DFT results

- Y3Zr9Pt9Au3Sb16 [P1]: r2SCAN with independent particles and HSE06's gap, at long wavelengths long-wavelength birefringence in the independent-particle approximation 0.063, long-wavelength refractive index (IPA) 4.90
- Ba4HfTi3O12 [I4mm]: r2SCAN with independent particles and HSE06's gap, at long wavelengths long-wavelength birefringence in the independent-particle approximation 0.029, long-wavelength refractive index (IPA) 2.18
- BaIn2O4 [P2_1/c]: r2SCAN+rVV10 with independent particles and HSE06's gap, at long wavelengths long-wavelength birefringence in the independent-particle approximation 0.014, long-wavelength refractive index (IPA) 2.01
- Li6BP(PO4)2 [Imm2]: r2SCAN with independent particles and HSE06's gap, at long wavelengths long-wavelength birefringence in the independent-particle approximation 0.469, long-wavelength refractive index (IPA) 1.97
- Cs4Cd3Te7 [Cm]: r2SCAN+rVV10 with independent particles and HSE06's gap, at long wavelengths long-wavelength birefringence in the independent-particle approximation 0.422, long-wavelength refractive index (IPA) 2.45
- Fe3O4 [P41]: r2SCAN+U with independent particles and r2SCAN+U's gap, at long wavelengths long-wavelength birefringence in the independent-particle approximation 0.037, long-wavelength refractive index (IPA) 2.49; vs experimental value: Fe3O4 (Fd-3m): refractive index = 2.42 (at 589 nm, 298 K)
- germanium disulfide (GeS2) [P4_2/nmc]: r2SCAN+D4 with independent particles and HSE06's gap, at long wavelengths long-wavelength birefringence in the independent-particle approximation 0.023, long-wavelength refractive index (IPA) 2.39; vs experimental value: GeS2 (amorphous): refractive index = 2.1635 (at 532 nm)
- α-Fe2O3 [R-3c]: r2SCAN+U with independent particles and r2SCAN+U's gap, at long wavelengths long-wavelength birefringence in the independent-particle approximation 0.152, long-wavelength refractive index (IPA) 2.53; vs experimental value: size of the birefringence = 0.28 (haematite, at 589 nm), refractive index = 3.042 (trigonal, 293 K)
- YSiHBrF3 [Pm]: r2SCAN with independent particles and HSE06's gap, at long wavelengths long-wavelength birefringence in the independent-particle approximation 0.228, long-wavelength refractive index (IPA) 1.75
- YZr2Pt2AuSb4 [I-42d]: r2SCAN with independent particles and HSE06's gap, at long wavelengths long-wavelength birefringence in the independent-particle approximation 0.052, long-wavelength refractive index (IPA) 5.02
- LiYVWO6 [P4_2/n]: r2SCAN+U with independent particles and r2SCAN+U's gap, at long wavelengths long-wavelength birefringence in the independent-particle approximation 0.030, long-wavelength refractive index (IPA) 2.48
- BaIn4Te7 [P4/mbm]: an independent-particle absorption spectrum (r2SCAN+rVV10, shifted to HSE06's gap) long-wavelength birefringence in the independent-particle approximation 0.493, spread in the absorption edge across light polarizations 0.24 eV, long-wavelength refractive index (IPA) 3.84, electronic contribution to the relative permittivity at the independent-particle level 14.77, theoretical maximum solar cell efficiency for a film 50 nm thick 4.8 %, calculated absorption onset relative to the band gap 0.69 eV
- CaTiSiO5 [C2/c]: r2SCAN with independent particles and HSE06's gap, at long wavelengths long-wavelength birefringence in the independent-particle approximation 0.157, long-wavelength refractive index (IPA) 1.94; vs experimental value: refractive index = 2.034 (sphene (titanite), at 589 nm, greatest principal value); CaTiSiO5 (titanite, P21/c): size of the birefringence = 0.121 (at 589 nm)
- LaSn3NbW3O16 [P1]: r2SCAN with independent particles and HSE06's gap, at long wavelengths long-wavelength birefringence in the independent-particle approximation 0.096, long-wavelength refractive index (IPA) 2.16
- Cu2GeSiHI3 [P3m1]: r2SCAN with independent particles and HSE06's gap, at long wavelengths long-wavelength birefringence in the independent-particle approximation 0.026, long-wavelength refractive index (IPA) 2.53
- Ga3Ge2As3H4Cl4 [P3m1]: r2SCAN with independent particles and HSE06's gap, at long wavelengths long-wavelength birefringence in the independent-particle approximation 0.465, long-wavelength refractive index (IPA) 2.38